Simulation summary

formula  case  method  remark  result
amorphous Al2O3 with 7.2 OH/nm²  reaction [C6H5N]H* + Ru(EtCp)2 → [C6H5N]Ru(EtCp)* + EtCpH (Ru(EtCp)2 = bis(ethylcyclopentadienyl)ruthenium) at a full inhibitor layer of aniline (bound by aniline + OH* → C6H6N* + H2O; 4.5 per nm²), less one molecule per cell,, surface cell area 1.11 nm²  r2SCAN+rVV10  not checked against measurements; a higher saddle may lie on the way; one patch of a glass that a learned potential made; the slab has a lower form  ΔE‡ relative to the separated reactants 3.20 eV
amorphous SiBCN with 8% H (modelled as Si28B24N54C8H10)  reaction B-C + H2O → B-OH + H-C of one molecule with one B-C bond, at one 1.61 Å bond picked as typical, with the attacked B bonded to 2 N and 1 C, and the leaving C to 1 B and 3 Si at angles of 102°, 110° and 132° to the bond, before the molecule comes  r2SCAN+rVV10  the glass is a bond-switching model  net atomic charge on the attacked B (Bader) 2.17 e; Bader charge of the leaving carbon -2.74 e